First-principles data

Q: What does r²SCAN give for the point defect Au(Mo) in molybdenum nitride MoN (space group Pnma)?
A: The partial charge on gold from Bader analysis is 0.32 e, the local magnetic moment on Au is 0 μ_B, the relaxation volume is 5.6 Å³, the nearest Au–N separation is 2.32 Å and the nearest Au–Mo separation is 2.76 Å.

Task: estimate the r²SCAN result for Au(i) diffusion in titanium aluminum carbide Ti2AlC (space group P63/mmc).
Answer: Bader charge of Au in the lowest-energy configuration -2.96 e, magnetic moment of the gold atom in the minimum-energy configuration 0 μ_B, defect-induced volume change upon relaxation, lowest-energy state 15.4 Å³, shortest Au-Al distance in the lowest-energy state 2.35 Å and shortest Au-Ti distance in the lowest-energy state 2.87 Å

Q: What does r²SCAN give for Au diffusion by exchange with a vacancy in niobium silicide NbSi2 (space group P6222) (substitutional on the Si site, paired with V_Si)?
A: The Bader charge of Au in the lowest-energy configuration is -0.91 e, the magnetic moment of the gold atom in the minimum-energy configuration is 0 μ_B, the defect-induced volume change upon relaxation, lowest-energy state is 5.2 Å³, the shortest Au-Si distance in the lowest-energy state is 2.65 Å and the shortest Au-Nb distance in the lowest-energy state is 2.69 Å.

Task: estimate the r²SCAN result for gold interstitial in amorphous InGaZnO4 (charge state +1, averaged over cells) (remark: a learned potential made the glass).
Answer: QTAIM charge of Au at the transition state of migration 0.41 e, N↑ − N↓ at the saddle point of migration 0.0 μ_B, nearest-neighbor distance of Au at the transition state of migration 2.05 Å and distortion energy of the amorphous matrix at the saddle point for migration 2.78 eV

Q: What does r²SCAN give for gold interstitial in amorphous HfO2 (defect charge 0, energetically preferred site of each cell, arithmetic mean over cells) (remark: a learned potential made the glass)?
A: The atoms-in-molecules (AIM) charge on Au is -0.07 e and the total spin magnetic moment is 1 μ_B.